First-principles data

We ran r2SCAN+rVV10 on Cs1 Ge1 K1 S2 Se1 in C2/m and found that its electron effective mass at 22° from the normal to the ab plane is 0.88 m_e, its me* along b is 0.99 m_e and its me* along [10−1] is 2.3 m_e.
When Br1 Nb1 S1 in F-43m is calculated with r2SCAN meta-GGA, the average QTAIM atomic volume of Nb is 13.8 Å³, the average QTAIM atomic volume of S is 25.4 Å³ and the average QTAIM atomic volume of Br is 29.7 Å³.
We ran r2SCAN meta-GGA on Ni1 Sb1 Y1 in P6_3mc and found that its resistivity–mean free path product along the worst axis is 140 ×10⁻¹⁶ Ω m².
When Co2 Dy1 Ge2 in I4/mmm is calculated with r2SCAN meta-GGA, the non-4f contribution to the total magnetic moment is 0.00 μB per formula unit.
When Ba10N5ICl4 in R-3m is calculated with r2SCAN + spin-orbit coupling, the energy separation of the spin-split valence bands is 0.00 meV, the valence-band spin-splitting coefficient α is 0.00 eV Å, the conduction-electron spin splitting is 0.00 meV and the coefficient α of the linear-in-k spin splitting in the conduction band is 0.00 eV Å.
We ran r2SCAN meta-GGA on Al2 U1 in Fd-3m and found that its magnitude of ms(U) with SOC is 2.22 Bohr magnetons.
We ran r2SCAN+rVV10 on Rb2CoFeS4 in Fddd and found that its computed band gap Eg of the nonmetallic spin channel is 1.49 eV.
When Ba2 Fe1 O9 V2 in P2_1/m is calculated with r2SCAN+U shifted to the HSE06 gap, the long-wavelength index of refraction is 2.11, the high-frequency relative permittivity is 4.47, the RI at 589 nm is 2.32, the double refraction at long wavelengths is 0.127, the birefringence at 589 nm is 0.314 and the lowest photon energy with direct absorption coefficient α_dir ≥ 1 μm⁻¹ is 2.19 eV.
We ran r2SCAN meta-GGA on Au2 Lu1 in I4/mmm and found that its elastic stiffness C11 is 152 GPa, its elastic stiffness C12 is 103 GPa, its elastic stiffness C13 is 88.8 GPa, its elastic stiffness C33 is 232 GPa, its elastic stiffness C44 is 44.3 GPa and its elastic stiffness C66 is 84.4 GPa.
When Br6 Pa1 Ti1 in C2/m is calculated with r2SCAN+U+rVV10, the magnetic moment on the protactinium atom is 1.04 Bohr magnetons and the magnetic moment on the titanium atom is 1.56 Bohr magnetons.
When Al1 Cr1 V1 in P3m1 is calculated with r2SCAN meta-GGA, the formation energy per atom is -0.17 eV per atom.
When Hf2TaGe6 in C222 is calculated with r2SCAN meta-GGA, the imaginary part of the dielectric constant due to interband transitions at 3 eV is 22 and the imaginary part of the dielectric constant due to interband transitions at 5 eV is 15.